| crystal | case | functional | remark | result |
|---|---|---|---|---|
| germanium (Ge) | complex of a single vacancy and Sb at a substitutional site, at the measured lattice, charge 0, spin 1/2, about Cs symmetry, nucleus: Ge with 3 Ge at 2.47 Å, with the most spin | DD-PBE0 on HSE06 geometries | - | net spin within the atom's Voronoi cell 0.356 electrons |
| clean nickel (111) surface | ordered monolayer of the carboxylic acid C3H6O2 (R-COOH → RCOO* + ½ H2, R = ethyl), 5.5 molecules per nm², 2 per cell | optB88-vdW on rev-vdW-DF2 geometries | this kind of calculation missed its lab check; such changes were mostly too negative; noisy by about 0.05 eV | work function shift relative to the uncoated surface -1.46 eV |